Calculated properties

r2SCAN+rVV10 run on dehydrated amorphous SiO2 with strained, exposed Si sites and 1.4 free OH/nm², C atom (bonded to 3 H and C) of intact adsorbed SiMe3(OEt), coverage 0.69 per nm² (remark: one small patch, and a learned potential made the glass; the surface is metastable, as it has a lower form) finished: d_C-H = 1.09 Å, C–C bond length = 1.50 Å, height above the topmost non-hydrogen atom of the adsorbate-free surface = 0.1 Å
r2SCAN+rVV10 run on 1 ML H(fcc)/Ru(0001), C atom (in C8H25N4Ti, which has no bond to the surface; bonded to 3 H and N; one of 8 alike) of reacted Ti(NMe2)4 (turned into C8H25N4Ti (with H from the slab, with no bond to the surface)), coverage 0.99 per nm² (remark: other products may be lower) finished: d_C-H = 1.09 Å, d_C-N = 1.48 Å, height above the topmost non-hydrogen atom of the adsorbate-free surface = 3.7 Å